Compound & Space group & Functional & Remark & Result \\
\hline
K3Nd(PO4)2 & P21/m & HSE06 & 4f levels left out & theoretical band gap 6.8 eV \\
CaMg4Sn2 & P42/mnm & r2SCAN & - & shear modulus 23 GPa; Young's modulus 59 GPa \\
In$_{2}$TeY$_{2}$ & R$\bar{3}$m & r2SCAN & - & magnetic moment 0.0 μB per atom \\
CuCo2(PO4)2 & P-1 & r2SCAN+U & - & volume 11 Å³ per atom \\